r²SCAN+SOC gives ZnBa2SbP (P2_1/m) (remark: The undoped crystal's own electrons and holes change the coefficient by 10 μV/K or more up to 10¹⁸ per cm³ at 600 K and up to 10¹⁹ at 900 K, and the second set's often at heavier doping and lower temperature too. Those values hang on the gap, and on giving electrons and holes the same relaxation time. r2SCAN usually makes a gap too narrow. HSE06 gives these bands a gap of 0.92 eV) an intrinsic Seebeck coefficient along the least conductive principal axis at 300 K of -440 uV/K. r²SCAN+rVV10 predicts that amorphous Sb32Se68 has a ρ of 4.928 g/cm^3 and a mean coordination of 2.365. r²SCAN with HSE06 band edges predicts that an O self-interstitial in CsTa3O12Se2 (P-3m1) (remark: further charges may be stable) has a charge-state transition level (2+/0) referenced to the VBM of 1.50 eV, a charge-state transition level (2+/0) under the CBM of 2.65 eV, a charge-state transition level (0/2-) referenced to the VBM of 2.00 eV and a charge-state transition level (0/2-) under the CBM of 2.14 eV. r²SCAN+rVV10 gives TaSe4Cl6 (P-1) a magnetic moment per atom of 0.0 μB per atom. r²SCAN predicts that the Mössbauer hyperfine parameters of 193Ir in In6IrRh5 (P2/m) has a nuclear quadrupole splitting of Ir of 0.97 mm/s, an EFG tensor eigenvalue V_zz for Ir of 6.22 ×10²¹ V/m² and an Ir quadrupolar asymmetry parameter η_Q of 0.24. r²SCAN with HSE06 band edges gives a Si atom occupying an Al lattice site in Al3O3N (R-3m) (Wyckoff position 9d at (0.5, 0, 0.5), chemical potential limit that minimizes the defect formation energy) (remark: further charges may be stable) a ΔH_f (E_F = E_VBM + E_g/2) of 0.52 eV. r²SCAN+SOC gives electrons in SrP8N14 (Cmcm) a (S²σ/τ)_max at T = 900 K of 18 ×10¹⁰ W/(m K² s). r²SCAN gives Pt3Pd4Co (C2/m) an average Bader volume of Co of 10.7 Å³, an average Bader volume of Pd of 14.5 Å³ and an average Bader volume of Pt of 16.5 Å³. r²SCAN with HSE06 band edges gives a Pr atom occupying a Ba lattice site in Hf2BaO5 (C2/m) (4i site at (0.15, 0, 0.5), under the growth conditions most favorable for the defect) (remark: further charges may be stable) a defect formation energy of the +1 charge state for E_F at the valence band edge of -3.95 eV. r²SCAN+U+rVV10 gives Tl2Fe2Cl7 (Cm) a Cl spin moment magnitude (with SOC) of 0.10 Bohr magnetons. r²SCAN gives InGaP2(001) with a NiGa overlayer an interfacial energy of 0.43 J m-2. r²SCAN with HSE06 band edges gives a N antisite on the O site in strontium cyanate (R3c) (Wyckoff site 18b, x = 0.14, y = 0.43, z = 0.81, at equilibrium with the host's decomposition phases) a ΔH_f (E_F = E_VBM + E_g/2) of 1.45 eV. r²SCAN predicts that ordered Mg0.5Cd0.5S (Cm) has an rms displacement of S along the a axis at 298 K of 0.112 angstrom, a r.m.s. amplitude of vibration of sulfur parallel to the b axis at 298 K of 0.113 angstrom and a r.m.s. amplitude of thermal vibration of S along the c-axis at T = 298 K of 0.114 angstrom. r²SCAN+SOC gives Pt12Co3Mn (P4/mmm) an orbital moment of Mn for c-axis magnetisation of 0.022 Bohr magnetons and a Mn orbital moment for magnetization along [110] of 0.028 Bohr magnetons. r²SCAN+rVV10 predicts that Bi2TbTl3Se6 (C2/m) (remark: 4f levels left out) has a computed band gap with SOC of 0.55 eV and a computed lowest direct energy gap with spin–orbit effects of 0.95 eV. r²SCAN+rVV10 gives Sc2TeS2 (Immm) a 0 K compliance matrix element S11 of 10.7 1/TPa, a 0 K compliance matrix element S22 of 7.02 1/TPa, a 0 K compliance matrix element S33 of 15.7 1/TPa, a 0 K compliance matrix element S12 of -1.33 1/TPa, a 0 K compliance matrix element S13 of -3.84 1/TPa and a 0 K compliance matrix element S23 of -2.25 1/TPa. r²SCAN+rVV10 predicts that the Mössbauer hyperfine parameters of 197Au in Bi8AuPt3 (R-3) has a nuclear quadrupole splitting of Au of 0.08 mm/s, an EFG tensor eigenvalue V_zz for Au of 0.79 ×10²¹ V/m² and an Au quadrupolar asymmetry parameter η_Q of 0.00. r²SCAN predicts that Ba2RhPt4Sb3 (P-4m2) has a Curie point T_c of 271 K, a magnon bandwidth W of 397 meV, a spin-wave exchange stiffness D of 810 meV Å² and an exchange stiffness constant of 1.8 pJ/m. r²SCAN with HSE06's shift gives amorphous antimony-tellurium-selenium (56 at.% Sb, 29 at.% Te and 15 at.% Se) (remark: a learned potential made the glass; this method failed a lab check: Tauc gap, between like materials) a computed E_Tauc of 0.615 eV. HSE06+SOC predicts that half-Heusler TiFeTe has a S (undoped, 900 K) of 474 uV/K. HSE06+SOC predicts that valence-band holes in silver indium ditelluride (Pna2_1) has a Seebeck coefficient α for a doping density of 1e+21/cm³ at 300 K of 26 uV/K. r²SCAN+rVV10 predicts that URbS2 (R-3m) has a U 6d projected DOS at the Fermi level (states/eV per U atom) of 0.050, a U 5f projected DOS at the Fermi level (states/eV per U atom) of 0.47 and a S 3p projected DOS at the Fermi level (states/eV per S atom) of 0.024. r²SCAN gives Ag2Au7Ge2 (Immm) a Ge quadrupolar asymmetry parameter η_Q of 0.25. r²SCAN+SOC predicts that NiRh3Pt4 (I4/mmm) has a MCA constant of 2.16 MJ/m³, an anisotropy energy E_ani of 0.51 meV per magnetic atom, a magnetic anisotropy field H_K of 11 T, a hardness parameter κ of 3.23 and an upper limit of the energy product of 52 kJ/m³.